{"compound": "α-Al2O3", "space_group": "R-3c", "system": "Ge on Al's site next to La on Al's site, charge +2, spin 1/2, about C1 symmetry, nucleus: Ge with 6 O at 1.87 to 1.94 Å, part of the defect, 5.34 Å from the atom with the most spin", "method": "HSE06", "quadrupole coupling eQVzz/h of ⁷³Ge [MHz]": -5.06, "field-gradient asymmetry η": 0.35, "net spin on the atom (in its Voronoi cell) [electrons]": 0.000}
{"compound": "GaP", "system": "Li atom occupying a Ga lattice site (Li_{Ga}), charge -1, spin 1/2, about C3v symmetry, nucleus: Ga with 4 P at 2.34 to 2.38 Å, 2.34 Å from the atom with the most spin, mean of 3 alike", "method": "PBEsol on HSE06 geometries", "net spin on the atom (in its Voronoi cell) [electrons]": 0.006}
{"compound": "the first transition state in the aqueous cleavage of the Al-O bond of AlF2(H2O)-OAl(OH)2(H2O) (a cluster model of Al2O3) by HF", "system": "3 further explicit waters, etchant at 1 mol/L, a path on which the metal first binds the new group; at this point: Al-F forms", "method": "ωB97M-V/SMD//B3LYP-D4", "Al-O Wiberg bond order (bond to the leaving group)": 0.46, "intrinsic atomic orbital charge on the central Al [e]": 1.60, "intrinsic atomic orbital charge on the leaving O [e]": -0.89, "Al-F Wiberg bond order (forming bond)": 0.12}
{"compound": "reaction Ru(Me-amd)2(CO)2* → Ru(Me-amd)2(CO)* + CO* on Ru(0001) precovered with 5.7 CO per nm²", "system": "1.59 nm² cell, Me-amd: N,N'-dimethylacetamidinate", "method": "r2SCAN+rVV10//rev-vdW-DF2", "remark": "the same calculation in rev-vdW-DF2 missed its lab check on clean surfaces' barriers; the clean surface was searched harder than the layer", "energy of the transition state less that on the clean surface, both relative to the gas [eV]": 0.33}
{"compound": "gas-phase protolysis Sn(N(CH3)2)4 + CH3OH → Sn(N(CH3)2)3(CH3O) + HN(CH3)2", "method": "ωB97X-D3(BJ)", "reaction entropy at 298 K and 1 bar [J/(mol K)]": 31.4, "zero-point contribution to the reaction enthalpy [kJ/mol]": 2.5}
{"compound": "HfO2(-111) (monoclinic, hydroxylated, 2.3 terminal OH nm⁻² + 2.3 bridging OH nm⁻²)", "system": "surface Hf atom (bonded to 6 O and H, and to C of the adsorbate; 1.8 Å below the adsorbate-free surface's top heavy atom) beside intact adsorbed BMe3, coverage 0.76 per nm²", "method": "PBEsol ΔSCF on r2SCAN+rVV10 geometries", "remark": "its lab check passed, but had no case like this; its calibration, in a metal, may not carry over; less sure for a transition metal in a compound", "core-level Hf 4f7/2 binding energy (from the vacuum level of the adsorbate-free surface, calibrated to one measured line) [eV]": 21.14}
{"compound": "aqueous Si-O scission with HF2⁻ as the etching species (Si(OH)3-OSi(OSiH3)3 cluster for SiO2)", "system": "3 further explicit waters, etchant at 1 mol/L, associative path", "method": "LC-ωPBE-D3(BJ)/SMD//B3LYP-D4", "remark": "this method missed its lab check; the change with temperature is unreliable", "log10 of the Eyring rate per bond in s⁻¹ (80 °C, 1 mol/L of etchant)": 2.1}
{"compound": "GaN (space group P63mc) doped with 1.2×10²¹ cm⁻³ Sc (2.78% of the Ga sublattice)", "system": "periodic array of neutral dopants, at the undoped r2SCAN lattice", "method": "r2SCAN", "remark": "not checked against measurements", "mean linear lattice strain if the cell were freed [%]": 0.232, "lattice strain along c if the cell were freed [%]": 0.133, "lattice strain perpendicular to c if the cell were freed [%]": 0.282, "linear lattice strain per dopant density [Å³]": 1.90, "calculated change in the band gap from the dopants' lattice strain alone [eV]": -0.042}
{"compound": "lone palladium adatom on otherwise adsorbate-free β-Si3N4(0001)", "method": "HSE06//r2SCAN+rVV10", "remark": "the same calculation in r2SCAN+rVV10 missed its lab check on barriers; the surface is metastable, as it has a lower form", "hopping diffusion barrier in the easiest direction [eV]": 1.990}
{"compound": "cyclo[CH2CHCHCH2CHCHCHCH] adsorbed on Al/Cu-terminated θ-CuAl2(101)", "method": "optB88-vdW//rev-vdW-DF2", "remark": "the same calculation in rev-vdW-DF2 missed its lab check on binding energies; the surface itself rearranges", "harmonic free energy of adsorption at 10 Pa (200 °C) [eV]": 0.37, "harmonic free energy of adsorption at 10 Pa (300 °C) [eV]": 0.66, "harmonic free energy of adsorption at 10 Pa (400 °C) [eV]": 0.96}
{"compound": "α-cristobalite SiO2(101) with 4.9 single silanols per nm²", "system": "band of the antisymmetric C-H stretch of CH3 bonded to Si (6 modes per cell) at the reacting site before the step O-SiMe3* + SiH2(NEt2)2 → O-SiH2(NEt2)* + SiMe3(NEt2) (earlier: SiMe3(NMe2) binds at O-H and loses NMe2 as HNMe2), 1.6 nm² cell", "method": "r2SCAN+rVV10", "mean length of the stretching bonds [Å]": 1.095, "Cartesian force constant between the bond's two atoms (along the bond) [eV/Å²]": 30.0}
{"compound": "Al2SiO5/GaN(0001) interface with a nearby oxygen vacancy", "system": "0.8 Å into the amorphous Al2SiO5 from interface 1, the Ga face, (0001), of GaN against Al2SiO5, at a site bonded to 2 Al + 1 Ga, Fermi level at the VBM of GaN, against O2 molecules", "method": "r2SCAN", "remark": "one site in one model; not checked against measurements", "formation energy (charge +1) [eV]": 3.09, "formation energy (charge 0) [eV]": 5.28}
{"compound": "hydroxylated bixbyite-phase Y2O3(111) with 3.1 × 10¹⁴ bridging OH per cm²", "system": "band of the skeletal bend at Mo bonded to Cl and three O (mixed with the skeletal bend at Y bonded to six O; Y-O stretch of O bonded to Mo and Y; 2 modes per cell) at the reacting site after the step O-H* + MoO2Cl2 → O-MoO2Cl* + HCl, 1.9 nm² cell", "method": "PBEsol", "remark": "such values missed their lab check in r2SCAN+rVV10; the product may have lower forms", "harmonic wavenumber (intensity-weighted mean) [cm-1]": 323}
{"compound": "AlEt3 adsorbed on Si(100)-(2×1), with one F on each dimer atom", "system": "coverage 0.85 per nm², intact", "method": "rev-vdW-DF2//r2SCAN+rVV10", "remark": "not checked against measurements; counts from the monomer, though the vapour can be largely dimers; at best metastable, as a reacted form is lower in r2SCAN+rVV10", "adsorption energy (negative if bound) [eV]": -0.59}
{"compound": "polar orthorhombic (Pca21) HfO2 with La on 6.25% of the cation sites and compensating vacancies on 1.56% of the O sites", "system": "(111) film at -2% biaxial strain, one quasi-random Hf30La2O63 cell, uniform polarization reversal with the polar and spacer layers swapping roles", "method": "LDA", "remark": "the same calculation in r2SCAN+rVV10 missed its lab check; real films switch at far lower fields", "intrinsic coercive field from the path's steepest slope (forward) [MV/cm]": 7.6, "intrinsic coercive field from the path's steepest slope (backward) [MV/cm]": 7.1}
{"compound": "polar orthorhombic (Pca21) HfO2 with Si on 3.12% of the cation sites and Ce on 3.12% of the cation sites", "system": "stress-free, one quasi-random Hf30SiCeO64 cell, uniform polarization reversal through the tetragonal structure", "method": "r2SCAN", "remark": "not checked against measurements; the tetragonal structure is distorted", "switching barrier [meV per formula unit]": 34.3, "energy of the reversed state relative to the start, with the dopants left in place [meV per formula unit]": -7.7, "spontaneous polarization (half the charge switched along c) [μC/cm²]": 46.6}